DFT results

Al2InTi3 (space group P4/mmm, tetragonal) was studied in DFT-r2SCAN, where its DOS at the Fermi level equals 0.72 per eV per atom.
Within r2SCAN + SOC, BiNaSSe (space group R3m, rhombohedral) is found to have a spin splitting of the valence band of 61 meV and a CB spin splitting of 0.00 meV.
Within r2SCAN+rVV10, InKS2 (space group C2/c, monoclinic) is found to have a heat of formation of -1.16 eV atom⁻¹.
Pd3Pt5 (space group R-3m, rhombohedral) was studied in DFT-r2SCAN, where its site-projected magnetic moment of Pd equals 0.09 μB.
Within DFT-r2SCAN, Ag8InZn2 (space group C2/m, monoclinic) is found to have an interband ε_2 at 3 eV of 5.9 and an interband ε_2 at 5 eV of 3.2.
colquiriite-type CaF6GaLi was studied in DFT-r2SCAN, where its m_e* in the ab plane equals 0.63 m_0 and its electron effective mass along c equals 0.62 m_0.
Al2GaLi3O6 (space group C2/m, monoclinic) was studied in DFT-r2SCAN, where its heat of formation equals -2.70 eV atom⁻¹.
Within DFT-HSE06, O9Tc2V (space group Cmc21, orthorhombic) is found to have a theoretical E_g of 2.16 eV.
Within DFT-r2SCAN, GeIrV (space group P-6m2, hexagonal) is found to have a 3d-projected electron count per V site in the occupied bands of 3.9, a normalized first moment of the occupied V 3d projected density of states about E_F of -1.81 eV, a 5d-projected electron count per Ir site in the occupied bands of 8.0, a normalized first moment of the occupied Ir 5d projected density of states about E_F of -3.44 eV, a 4s-projected electron count per Ge site in the occupied bands of 1.4 and a normalized first moment of the occupied Ge 4s projected density of states about E_F of -9.76 eV.
Hf3PdAl3Ge2 (space group P-62m) was studied in DFT-r2SCAN, where its DOS at the Fermi level equals 0.48 per eV per atom.
Br6Li2Pu (space group P-31m, trigonal) was studied in DFT-HSE06, where its theoretical E_g (direct) equals 2.22 eV.
Within DFT-r2SCAN, CaMnN2 (space group Pnma, orthorhombic) is found to have a theoretical E_g of 0.00 eV.
Nb5Cu (space group P4/mmm) was studied in DFT-r2SCAN, where its (ρλ)_max (worst transport axis) equals 12.5 ×10⁻¹⁶ Ω m².
Within DFT-r2SCAN, Al8Fe4Ho (space group I4/mmm, tetragonal) is found to have a 5d-projected electron count per Ho site in the occupied bands of 2.5, a normalized first moment of the occupied Ho 5d projected density of states about E_F of -2.61 eV, a 3d-projected electron count per Fe site in the occupied bands of 6.9, a normalized first moment of the occupied Fe 3d projected density of states about E_F of -2.28 eV, a 3p-projected electron count per Al site in the occupied bands of 2.3 and a normalized first moment of the occupied Al 3p projected density of states about E_F of -3.84 eV.
Within DFT-r2SCAN, Cu5Ni2Zn5 (space group C2/m, monoclinic) is found to have a shortest Ni–Zn bond length of 2.48 Å, a shortest Cu–Zn bond length of 2.51 Å, a shortest Ni–Cu bond length of 2.53 Å and a minimum Cu–Cu interatomic distance of 2.54 Å.
MnO8Sr6 (space group Fm-3m, cubic) was studied in r2SCAN+U, where its shortest Mn–O bond length equals 2.01 Å and its shortest Sr–O bond length equals 2.50 Å.